Simulation summary

DFT-PBEsol gives Sn₅Ge₃Si₂ (R3m) an energy of formation of 0.11 eV/atom.

DFT (r2SCAN) gives Co₂NiSi₆ (P-3m1) a lattice constant a of 3.760 Å, a lattice constant c of 9.263 Å, a density of 5.052 g/cm³, a mean distance to the nearest neighbour of 2.284 Å and a shortest distance between two atoms of 2.264 Å.